First-principles data

Crystal & Symmetry & Theory & Remark & Result \\
\hline
AlTiS3 & I41/amd & r²SCAN+U+rVV10 & - & site magnetic moment (max.) 0.79 μB; μ_0M_s 0.00 T; FM stabilisation energy against the most favourable competing order -12 meV per magnetic atom \\
monoclinic Fe4Lu2GeSiC2 & Cm, no. 8 & r2SCAN & - & site magnetic moment (max.) 2.00 μB; μ_0M_s 0.19 T; absolute value of the spin polarization at E_F 19 % \\
monoclinic Mn2Y2O5 & Cm, no. 8 & r²SCAN+U & - & site magnetic moment (max.) 4.10 μB; μ_0M_s 0.00 T; FM stabilisation energy against the most favourable competing order -41 meV per magnetic atom \\
cubic Pd3Co2Fe11 & Pm-3m, no. 221 & r2SCAN & - & site magnetic moment (max.) 3.16 μB; μ_0M_s 2.17 T; absolute value of the spin polarization at E_F 58 %; FM stabilisation energy against the most favourable competing order 127 meV per magnetic atom \\
monoclinic Mn2BaN2 & C2/c, no. 15 & r2SCAN & - & site magnetic moment (max.) 3.31 μB; μ_0M_s 0.00 T; FM stabilisation energy against the most favourable competing order -337 meV per magnetic atom \\
orthorhombic Al5InMn3 & Cmcm, no. 63 & r2SCAN & the magnetic order is undecided & site magnetic moment (max.) 3.15 μB; μ_0M_s 0.00 T; absolute value of the spin polarization at E_F 0.00 %; FM stabilisation energy against the most favourable competing order -24 meV per magnetic atom \\
orthorhombic CoMn2Y & Cmcm, no. 63 & r2SCAN & - & site magnetic moment (max.) 3.62 μB; μ_0M_s 0.00 T; absolute value of the spin polarization at E_F 0.00 %; FM stabilisation energy against the most favourable competing order -81 meV per magnetic atom \\
monoclinic WNiCu2O5 & C2, no. 5 & r²SCAN+U & - & site magnetic moment (max.) 1.67 μB; μ_0M_s 0.00 T; FM stabilisation energy against the most favourable competing order -2 meV per magnetic atom \\